{"formula": "MoInO4", "sg": "Cmmm, No. 65", "xc": "DFT-HSE06", "remark": "doubtful: it includes the strain energy of another functional's geometry", "formation energy per atom [eV/atom]": -1.76}